Calculations on a free-standing (100) film of 6 cation layers cut from antipolar orthorhombic (Pbca) HfO2 (indexed on a 10.0 × 5.2 × 5.0 Å cell, with 2 HF taken up on each face per 26 Å² cell) with HSE06 on r2SCAN+rVV10 geometries (remark: not checked against measurements; sensitive to the arrangement of H; the k-mesh can miss a band edge) yield a mean ionization potential (IP) of the top and bottom surfaces of 8.98 eV, an electron affinity referenced to the mean vacuum level of the two surfaces of 2.75 eV and a computed band gap (counting any surface states) of 6.23 eV.
With one-shot HSE06 on r2SCAN+rVV10 orbitals and geometries, we obtain for a free-standing (110) film of 8 cation layers cut from monoclinic (P21/c) ZrO2 (with 1 × (O replaced by 2 F) on each face per 39 Å² cell) (remark: this method missed its lab check; the k-mesh can miss a band edge) an ionization energy (IE) from the bulk VBM to the mean vacuum level of the two faces of 9.05 eV.
With HSE06 on r2SCAN+rVV10 geometries, we obtain for a substrate-free Hf0.5Zr0.5O2 film 6 cation layers thick, cut parallel to the (100) plane of the antipolar Pbca crystal (10.0 x 5.2 x 5.1 Å reference cell for hkl, interleaved Hf and Zr planes, top and bottom surfaces each with 1 H2O adsorbed per 27 Å² cell) (remark: not checked against measurements; sensitive to the arrangement of H; the k-mesh can miss a band edge) a mean ionization potential (IP) of the top and bottom surfaces of 7.60 eV, an electron affinity referenced to the mean vacuum level of the two surfaces of 2.01 eV and a computed band gap (counting any surface states) of 5.59 eV.